Calculated properties

formula, space group, case, theory, remark, highest optical phonon frequency at Γ [cm⁻¹]
Sn6Se2Te3S, C2, -, r2SCAN, without LO-TO splitting, 191
TiCrNiAl, F-43m, +1.2% uniaxial strain along [001], r2SCAN, without LO-TO splitting, 321
Ti3Te2, I4/mmm, on the lattice of Hf3Te2, HSE06+D3(BJ), without LO-TO splitting, 316
GaInPSb, R3m, +1.2% uniaxial strain along [0001], PET-OMat-S (machine-learned potential), without LO-TO splitting, 300
Cd4MgS2Te3, R3m, -, PET-MAD-S 1.6 (machine-learned potential), without LO-TO splitting, 360
Hg4CdSSeTe3, Cm, -, PBEsol, without LO-TO splitting, 233
Al2GaP2Sb, I-4m2, at 3 GPa, r2SCAN, without LO-TO splitting, 438
GaCuSeTe, I2_12_12_1, -, r2SCAN, without LO-TO splitting, 222
B2 GaCo, -, +6.75% shear strain between [001] and [110], SevenNet-l3i5 (machine-learned potential), without LO-TO splitting, 292
Mg2Cd3Se3Te2, R3m, -3.6% uniaxial strain along [0001], r2SCAN, without LO-TO splitting, 319
stannite ZnCu2SiTe4, I-42m, at 1.5 GPa, PET-OMat-S (machine-learned potential), without LO-TO splitting, 352
AuYO2, R-3m, -, PBEsol, without LO-TO splitting, 660